RuAl [Pm-3m], Au migration by the vacancy mechanism, starting from Au on Al's site and a vacancy of Al, whose lowest pair has Au moved to Ru's site / PBEsol on r2SCAN geometries (remark: not checked against measurements; a structure wasn't relaxed in its final electronic state; the lowest pair isn't fully relaxed; a lower, disordered structure isn't counted; the vacancy wasn't relaxed in its final electronic state) / Eb(solute–vacancy), with Eb > 0 for attraction 0.44 eV
bare wurtzite ZnO(10-10), ordered monolayer of the carboxylic acid C5H10O2 (R-COOH → RCOO* + H*, R = butyl, H* on a surface anion), 4.47 molecules per nm², 3 per cell / BEEF-vdW on rev-vdW-DF2 geometries (remark: this kind of calculation missed its lab check; such changes were mostly too negative) / work function shift ΔΦ on coating (vacuum-level step, excluding band bending) -0.47 eV
RuO4 on clean GaN(10-10), associative (non-dissociative) adsorption at 1.01 nm⁻² / rev-vdW-DF2//r2SCAN+rVV10 (remark: not checked against measurements; the gap nearly closes, so it's sensitive to the cell and method; at best metastable, as a reacted form is lower in r2SCAN+rVV10) / ΔE_ads (negative means binding) -1.85 eV
reaction Mo(acac)3(g) + 3/2 CH3CH(CH3)OH(g) → Mo(s) + 3/2 CH3C(CH3)O(g) + 6 C2H4(g) + 3 CO2(g), acac: acetylacetonate / ωB97M(2) with measured sublimation enthalpies (remark: the same calculation in ωB97M-V missed its lab check) / ΔH(298 K) of reaction 4.52 eV